DFT results

DFT (r2SCAN) gives ZrAgZnSn [Pmmm] an unscreened intraband plasma energy of 4.80 eV, a minimum principal-axis bare plasma energy ħω_p,min of 4.12 eV, a lowest plasmon energy of 13.57 eV, a solar-weighted absorptance of an optically thick sample of 47 %, a luminous transmittance of a 10 nm thick film of 21 % and a hyperbolic spectral bandwidth Δ(ħω) of 0.00 eV. DFT (r2SCAN) gives Hf2TiRh [P4/mmm] an unscreened intraband plasma energy of 2.91 eV, a minimum principal-axis bare plasma energy ħω_p,min of 2.23 eV, a lowest plasmon energy of 13.10 eV, a plasmonic figure of merit −ε′/ε″ at 633 nm of 0.39, a solar-weighted absorptance of an optically thick sample of 40 % and a luminous transmittance of a 10 nm thick film of 30 %. DFT (r2SCAN) gives CaCu2Si2 [I4/mmm] an unscreened intraband plasma energy of 5.95 eV, a minimum principal-axis bare plasma energy ħω_p,min of 5.59 eV, a lowest plasmon energy of 15.10 eV, a plasmonic figure of merit −ε′/ε″ at 633 nm of 0.22, a solar-weighted absorptance of an optically thick sample of 43 % and a luminous transmittance of a 10 nm thick film of 47 %. DFT (r2SCAN) gives Sc3Ru2 [I4/mmm] an unscreened intraband plasma energy of 4.39 eV, a minimum principal-axis bare plasma energy ħω_p,min of 4.11 eV, a lowest plasmon energy of 12.35 eV, a solar-weighted absorptance of an optically thick sample of 46 %, a luminous transmittance of a 10 nm thick film of 30 % and a hyperbolic spectral bandwidth Δ(ħω) of 0.00 eV. DFT (r2SCAN) gives Pd2Pt8In [C2/m] an unscreened intraband plasma energy of 3.65 eV, a minimum principal-axis bare plasma energy ħω_p,min of 3.29 eV, a plasmonic figure of merit −ε′/ε″ at 633 nm of 0.76, a solar-weighted absorptance of an optically thick sample of 25 %, a luminous transmittance of a 10 nm thick film of 18 % and a hyperbolic spectral bandwidth Δ(ħω) of 0.00 eV. DFT (r2SCAN) predicts that Ca2Pd4GeSi [P-3m1] has an unscreened intraband plasma energy of 5.93 eV, a minimum principal-axis bare plasma energy ħω_p,min of 3.53 eV, a lowest plasmon energy of 12.69 eV, a plasmonic figure of merit −ε′/ε″ at 633 nm of 1.3, a solar-weighted absorptance of an optically thick sample of 35 % and a luminous transmittance of a 10 nm thick film of 55 %. DFT (r2SCAN) predicts that NbRh4Al5 [P4/mmm] has an unscreened intraband plasma energy of 4.03 eV, a minimum principal-axis bare plasma energy ħω_p,min of 3.67 eV, a lowest plasmon energy of 19.64 eV, a plasmonic figure of merit −ε′/ε″ at 633 nm of 0.13, a solar-weighted absorptance of an optically thick sample of 44 % and a luminous transmittance of a 10 nm thick film of 30 %. r2SCAN+rVV10 predicts that Ag2Te3 [Immm] has an unscreened intraband plasma energy of 6.24 eV, a minimum principal-axis bare plasma energy ħω_p,min of 0.91 eV, a lowest plasmon energy of 3.05 eV, a width of the transparency window above the plasmon of 0.00 eV, a plasmonic figure of merit −ε′/ε″ at 633 nm of 2.5 and a solar-weighted absorptance of an optically thick sample of 33 %. DFT (r2SCAN) predicts that BaAg4In4 [P4_2/nmc] has an unscreened intraband plasma energy of 4.51 eV, a minimum principal-axis bare plasma energy ħω_p,min of 3.82 eV, a lowest plasmon energy of 9.32 eV, a plasmonic figure of merit −ε′/ε″ at 633 nm of 0.67, a solar-weighted absorptance of an optically thick sample of 29 % and a luminous transmittance of a 10 nm thick film of 24 %. DFT (r2SCAN) gives Ti2ReHg [P4/mmm] an unscreened intraband plasma energy of 3.95 eV, a minimum principal-axis bare plasma energy ħω_p,min of 3.86 eV, a lowest plasmon energy of 13.79 eV, a solar-weighted absorptance of an optically thick sample of 47 %, a luminous transmittance of a 10 nm thick film of 21 % and a hyperbolic spectral bandwidth Δ(ħω) of 0.00 eV. DFT (r2SCAN) gives Y2Pd3AgGe4 [P-4m2] an unscreened intraband plasma energy of 5.23 eV, a minimum principal-axis bare plasma energy ħω_p,min of 4.77 eV, a lowest plasmon energy of 14.63 eV, a plasmonic figure of merit −ε′/ε″ at 633 nm of 0.47, a solar-weighted absorptance of an optically thick sample of 39 % and a luminous transmittance of a 10 nm thick film of 38 %. r2SCAN+rVV10 predicts that In2Ta3Se6 [P-6m2] has an unscreened intraband plasma energy of 1.87 eV, a minimum principal-axis bare plasma energy ħω_p,min of 1.28 eV, a lowest plasmon energy of 19.86 eV, a solar-weighted absorptance of an optically thick sample of 60 %, a luminous transmittance of a 10 nm thick film of 38 % and a hyperbolic spectral bandwidth Δ(ħω) of 0.00 eV. DFT (r2SCAN) gives Ba7Ir12B12 [R-3m] an unscreened intraband plasma energy of 1.64 eV, a solar-weighted absorptance of an optically thick sample of 59 %, a luminous transmittance of a 10 nm thick film of 31 % and an average interband ε₂ between 800 and 2500 nm of 13. DFT (r2SCAN) predicts that Zn12In [I4/mmm] has an unscreened intraband plasma energy of 8.28 eV, a minimum principal-axis bare plasma energy ħω_p,min of 8.06 eV, a lowest plasmon energy of 11.64 eV, a plasmonic figure of merit −ε′/ε″ at 633 nm of 2.1, a solar-weighted absorptance of an optically thick sample of 12 % and a luminous transmittance of a 10 nm thick film of 13 %. DFT (r2SCAN) predicts that ZrNiAuIn [F-43m] has an unscreened intraband plasma energy of 4.76 eV, a lowest plasmon energy of 13.29 eV, a solar-weighted absorptance of an optically thick sample of 47 %, a luminous transmittance of a 10 nm thick film of 27 % and an average interband ε₂ between 800 and 2500 nm of 25. DFT (r2SCAN) gives LaRuZn3 [P2_1/m] an unscreened intraband plasma energy of 3.74 eV, a minimum principal-axis bare plasma energy ħω_p,min of 2.43 eV, a lowest plasmon energy of 14.04 eV, a solar-weighted absorptance of an optically thick sample of 43 %, a luminous transmittance of a 10 nm thick film of 21 % and a hyperbolic spectral bandwidth Δ(ħω) of 0.00 eV. DFT (r2SCAN) gives NiRhAs4 [P2_1/c] an unscreened intraband plasma energy of 3.29 eV, a minimum principal-axis bare plasma energy ħω_p,min of 2.91 eV, a lowest plasmon energy of 20.60 eV, a solar-weighted absorptance of an optically thick sample of 44 %, a luminous transmittance of a 10 nm thick film of 15 % and a hyperbolic spectral bandwidth Δ(ħω) of 0.00 eV. DFT (r2SCAN) gives LaIr3P [I4mm] an unscreened intraband plasma energy of 3.36 eV, a minimum principal-axis bare plasma energy ħω_p,min of 2.41 eV, a lowest plasmon energy of 15.34 eV, a plasmonic figure of merit −ε′/ε″ at 633 nm of 0.10, a solar-weighted absorptance of an optically thick sample of 42 % and a luminous transmittance of a 10 nm thick film of 22 %. DFT (r2SCAN) predicts that Sc4NiCu2Zn [R-3m] has an unscreened intraband plasma energy of 4.63 eV, a minimum principal-axis bare plasma energy ħω_p,min of 4.41 eV, a lowest plasmon energy of 13.32 eV, a plasmonic figure of merit −ε′/ε″ at 633 nm of 0.06, a solar-weighted absorptance of an optically thick sample of 42 % and a luminous transmittance of a 10 nm thick film of 43 %. DFT (r2SCAN) predicts that Tc2Ru5Ir [Amm2] has an unscreened intraband plasma energy of 6.29 eV, a minimum principal-axis bare plasma energy ħω_p,min of 5.90 eV, a lowest plasmon energy of 10.86 eV, a solar-weighted absorptance of an optically thick sample of 30 %, a luminous transmittance of a 10 nm thick film of 6 % and a hyperbolic spectral bandwidth Δ(ħω) of 0.00 eV. DFT (r2SCAN) predicts that Ba2Pd3PtSb4 [P-4m2] has an unscreened intraband plasma energy of 4.07 eV, a minimum principal-axis bare plasma energy ħω_p,min of 1.56 eV, a lowest plasmon energy of 11.95 eV, a plasmonic figure of merit −ε′/ε″ at 633 nm of 0.37, a solar-weighted absorptance of an optically thick sample of 43 % and a luminous transmittance of a 10 nm thick film of 51 %. DFT (r2SCAN) gives Ca2AgZn4Si3 [P-4m2] an unscreened intraband plasma energy of 4.47 eV, a minimum principal-axis bare plasma energy ħω_p,min of 2.60 eV, a lowest plasmon energy of 13.72 eV, a solar-weighted absorptance of an optically thick sample of 47 %, a luminous transmittance of a 10 nm thick film of 26 % and a hyperbolic spectral bandwidth Δ(ħω) of 0.30 eV. DFT (r2SCAN) predicts that SrCaAgIn [F-43m] has an unscreened intraband plasma energy of 4.84 eV, a lowest plasmon energy of 10.24 eV, a plasmonic figure of merit −ε′/ε″ at 633 nm of 0.01, a solar-weighted absorptance of an optically thick sample of 38 %, a luminous transmittance of a 10 nm thick film of 38 % and an average interband ε₂ between 800 and 2500 nm of 17. DFT (r2SCAN) predicts that Y4Pd15Sn [P4/mmm] has an unscreened intraband plasma energy of 3.43 eV, a minimum principal-axis bare plasma energy ħω_p,min of 2.69 eV, a lowest plasmon energy of 9.47 eV, a solar-weighted absorptance of an optically thick sample of 48 %, a luminous transmittance of a 10 nm thick film of 21 % and a hyperbolic spectral bandwidth Δ(ħω) of 0.00 eV.